r2SCAN on r2SCAN+rVV10 geometries predicts that an unsupported (100) thin film of I41/amd anatase TiO2 with a thickness of 8 metal-atom layers (2 by 1 cell, each surface having taken up 4 HCl for every 72 Å²) (remark: not checked against measurements; these methods wrongly put other TiO2 phases below rutile) has an energy with respect to bulk rutile (P42/mnm) and gas-phase HCl at 0 K of -99.8 meV per cation and an energy of the bulk counterpart above bulk rutile (P42/mnm) of -42.5 meV per cation.